* Ca6ZnMnO8 (P4/mmm, tetragonal): r2SCAN+U largest atomic moment 4.37 μB, magnetisation 0.00 T, lead of parallel spins over the best other order -14 meV per magnetic atom
* ilmenite-type CuVO3 (R-3, rhombohedral), temperature: 900, bands: hse06, carriers: holes, doping: 19: perturbation theory (r2SCAN+U) electronic permittivity, as AMSET was given it 11.8
* Ni4(PO4)3 (P21/c, monoclinic): r2SCAN+U, harmonic lowest optical phonon at Γ (negative if imaginary) by r2SCAN+U 63 cm⁻¹, highest phonon at Γ without the LO shift by r2SCAN+U 1130 cm⁻¹, lowest phonon among the waves that double the cell (negative if imaginary) by r2SCAN+U 31 cm⁻¹, most imaginary phonon (negative, or 0 if there is none) by r2SCAN+U 0 cm⁻¹, top of the phonon spectrum by r2SCAN+U 1133 cm⁻¹, mean phonon frequency by r2SCAN+U 466 cm⁻¹
* CuAlP2S6 (R3, rhombohedral): BSE on r2SCAN linear dichroism of the S K edge 0.34 Mb, depth of the S K edge's first peak under the conduction band by the Bethe-Salpeter equation 1.1 eV
* CdGaSbTe (R3m, rhombohedral): Boltzmann equation in r2SCAN+rVV10 share of the lattice thermal conductivity that is tunnelling between modes at 300 K by the Boltzmann equation in r2SCAN 1.00 %, ratio of the best direction's lattice thermal conductivity to the worst's at 300 K by the Boltzmann equation in r2SCAN 1.26, lattice thermal conductivity in its worst direction at 300 K by the Boltzmann equation in r2SCAN 5.85 W/(m K), mean width of the phonons, as a share of their frequency, at 300 K by the Boltzmann equation in r2SCAN 1.30 %, mean lattice thermal conductivity at 300 K by the Boltzmann equation in r2SCAN 6.87 W/(m K)
* Nb2FeB2(2 2 1) surface (P4/mbm, tetragonal): DFT-r2SCAN surface energy 3.37 J/m2
* C15 LaRh2: phonons alone in r2SCAN, at 300 K mean free path of electrons at 300 K in r2SCAN, with any correction for spin-orbit coupling 7.0 nm, phonon-limited resistivity at 300 K 27.37 μΩ cm
* ZnBe3Te4(1 1 0) surface (P-43m, cubic): DFT-r2SCAN surface energy 0.39 J/m2
* MnGaAl (Amm2, orthorhombic): DFT-r2SCAN ratio of the second-greatest to the greatest of the three principal plasma energies 0.87, share of sunlight that a flat surface absorbs 51 %, transmittance of daylight through a film 200 nm thick 0.00 %, plasmonic quality −ε1/ε2 at 555 nm 0.00, reflectance at 555 nm 42 %, contrast of the reflectance between polarisations at 555 nm 4 points
* orthorhombic MgGeN2: Boltzmann equation in r2SCAN share of the lattice thermal conductivity that is tunnelling between modes at 300 K by the Boltzmann equation in r2SCAN 0.00 %, ratio of the best direction's lattice thermal conductivity to the worst's at 300 K by the Boltzmann equation in r2SCAN 1.08, lattice thermal conductivity in its worst direction at 300 K by the Boltzmann equation in r2SCAN 62.58 W/(m K), mean width of the phonons, as a share of their frequency, at 300 K by the Boltzmann equation in r2SCAN 0.40 %, mean lattice thermal conductivity at 300 K by the Boltzmann equation in r2SCAN 65.40 W/(m K)
* CaRu2SiC (Cmcm, orthorhombic): r2SCAN with the coupling to phonons Sommerfeld coefficient γ in r2SCAN, with any correction for spin-orbit coupling 14.39 mJ/(mol K²)
* zircon GdVO4: r2SCAN+U shear modulus 49 GPa, Young's modulus 130 GPa
* Ho5SiS5 (C2/m, monoclinic): Meep, on r2SCAN wire-grid extinction ratio at 365 nm 10.7 dB, wire-grid transmittance at 365 nm 77 %
* Ba3Hf2O7 (I4/mmm, tetragonal): r2SCAN+rVV10 energy of formation -3.59 eV/atom
* Mn2Fe3Al4 (I4/mmm, tetragonal): DFT-r2SCAN density 5.48 g/cm³, energy above competing phases 55 meV/atom, cohesive energy 4.09 eV/atom, states at Fermi level 0.55 per eV per atom
* Cu2ZnSiTe2S2 (C2, monoclinic): DFT-HSE06 calculated band gap 1.80 eV
* Sc6In2O (P4/mmm, tetragonal): DFT-r2SCAN density 4.76 g/cm³, energy above competing phases 6 meV/atom, cohesive energy 4.59 eV/atom, states at Fermi level 0.55 per eV per atom
* PdV2O6 (P-1, triclinic), temperature: 300: Boltzmann equation in r2SCAN+U mean lattice thermal conductivity at 300 K by the Boltzmann equation in r2SCAN+U 8.02 W/(m K), lattice thermal conductivity in r2SCAN+U at 300 K in the worst direction 5.13 W/(m K), ratio of the best direction's lattice thermal conductivity to the worst's at 300 K by the Boltzmann equation in r2SCAN+U 2.08, mean width of the phonons, as a share of their frequency, at 300 K by the Boltzmann equation in r2SCAN+U 1.92 %, share of the lattice thermal conductivity that is tunnelling between modes at 300 K by the Boltzmann equation in r2SCAN+U 4.44 %
* LiNi4O5 (I4/m, tetragonal): DFT-r2SCAN net moment 0.00 μB/atom
* Tl2Mn3S6(1 3 0) surface (C2/m, monoclinic): DFT-r2SCAN surface energy 0.31 J/m2
* Th3In(2 2 1) surface (Pm-3m, cubic): r2SCAN+rVV10 surface energy 1.45 J/m2
* MgMn3Cr8O16 (P-4m2, tetragonal): r2SCAN+U volume 10.7 Å³/atom
* Bi6SnO12 (R-3): DFT-r2SCAN (remark: the magnetic order is undecided) largest atomic moment 0.15 μB, magnetisation 0.08 T, size of the spin polarisation at Fermi level 52 %, lead of parallel spins over the best other order 2 meV per magnetic atom
* half-Heusler MgNiSb (F-43m): DFT-r2SCAN contrast of the reflectance between polarisations at 555 nm 0 points
* CaAuGa (Pnma): DFT-r2SCAN density 8.02 g/cm³, energy above competing phases 8 meV/atom, cohesive energy 3.54 eV/atom, states at Fermi level 0.40 per eV per atom
* KAuSn (I4/mmm): DFT-r2SCAN bulk modulus 27 GPa
* Al2GeO5 (Cmcm, orthorhombic): DFT-r2SCAN energy of formation -2.70 eV/atom
* quadruple perovskite PrCu3Mn4O12 (Im-3): Meep, on r2SCAN wire-grid extinction ratio at 193 nm 16.6 dB, wire-grid transmittance at 193 nm 32 %
* Bi2CuFeO6 (P21/c): r2SCANh energy of formation -1.19 eV/atom
* V2Mn3Ga (P-3m1, trigonal): DFT-r2SCAN density 6.89 g/cm³, energy above competing phases -13 meV/atom, cohesive energy 3.94 eV/atom, states at Fermi level 0.50 per eV per atom
* Li2ZnGeSe4 (Pc): Boltzmann equation in r2SCAN share of the lattice thermal conductivity that is tunnelling between modes at 300 K by the Boltzmann equation in r2SCAN 2.34 %, ratio of the best direction's lattice thermal conductivity to the worst's at 300 K by the Boltzmann equation in r2SCAN 1.18, lattice thermal conductivity in its worst direction at 300 K by the Boltzmann equation in r2SCAN 3.99 W/(m K), mean width of the phonons, as a share of their frequency, at 300 K by the Boltzmann equation in r2SCAN 1.38 %, mean lattice thermal conductivity at 300 K by the Boltzmann equation in r2SCAN 4.31 W/(m K), mean lattice thermal conductivity in r2SCAN at 300 K in grains of 20 nm 1.21 W/(m K)
* Ti2VO5 (C2/c, monoclinic), temperature: 300: DFT-HSE06 (remark: without scattering by spins, k-mesh untested) lattice thermal conductivity in its best direction at 300 K by the Boltzmann equation in HSE06 10.05 W/(m K), mean lattice thermal conductivity with one isotope of each element at 300 K by the Boltzmann equation in HSE06 9.02 W/(m K), lattice thermal conductivity along a at 300 K by the Boltzmann equation in HSE06 8.78 W/(m K), lattice thermal conductivity along b at 300 K by the Boltzmann equation in HSE06 8.17 W/(m K), lattice thermal conductivity along c at 300 K by the Boltzmann equation in HSE06 9.97 W/(m K)